Compound & Case & Theory & Remark & Absolute IR intensity A per cell (E ∥ surface, both directions summed) [km/mol] \\
\hline
NH2-terminated α-cristobalite SiO2(101) (4.9 NH2/nm²) & band of the wag of NH2 bonded to Hf and Si (mixed with the rock of NH2 bonded to Si; Si-N stretch of NH2 bonded to Si; the lower in wavenumber of 2 such; one mode per cell) at the reacting site after the step N-H* + HfCl4 → N-HfCl3* + HCl, in-plane cell area of 1.6 nm² & PBEsol & not checked against measurements; one of several forms of this termination; the product may have lower forms; rough, from few k-points & 290 \\